| crystal | system | method | remark | segregation energy, E_seg, with respect to the most stable bulk site in Cu (negative for attraction) [eV] |
|---|---|---|---|---|
| C diffusion along the Σ13 (510)[001] symmetric tilt grain boundary in fcc Cu | - | r2SCAN meta-GGA | this method missed its lab check | -1.01 |
| O diffusion along the coherent interface of Cu(111) with two sheets of h-BN | matched at 1:1 surface cells, rotated by 0°, BN strained by 0.7% and 0.7% | RPBE+D4 | the same calculation in r2SCAN missed its lab check; an idealized interface | -2.43 |
| C diffusion along the coincidence interface of Cu(001) with TiN(001) | matched at 13:9 surface cells, rotated by 33.7°, TiN strained by 1.5% and 1.5% | DFT (PBEsol) | the same calculation in r2SCAN missed its lab check; an idealized interface | -1.27 |